The ligand transfer F* + HCOOH → HCOO* + HF, which hands HCOO to a top Zn atom (originally bonded to 4 F and 1 O) on fluorinated ZnO(10-10) in the wurtzite structure, 11.9×10¹⁴ F/cm² (1.34 nm² cell) was studied in r2SCAN+rVV10 (remark: the surface is metastable, as it has a lower form), where its O-Zn distance of the newly formed bond in the product equals 1.98 angstrom.
Within r2SCAN+rVV10, the ligand transfer F* + Hhfac → hfac* + HF, which hands hfac to a top Zn atom (originally bonded to 5 F) on ZnF2(110) slab (1.65 nm² cell) (remark: the product has a lower form) is found to have an O-Zn distance of the newly formed bond in the product of 1.93 angstrom.